{"compound": "tetragonal sodium uranium oxide Na3UO4", "space_group": "I4/mmm, No. 139", "method": "r2SCAN+U", "effective mass of electrons in the (001) plane [m0]": 3.0}